[PBEsol] AgLa₂Si₂ (C2/m): avg. NN distance at the Ag site (3 neighbors) = 2.561 Å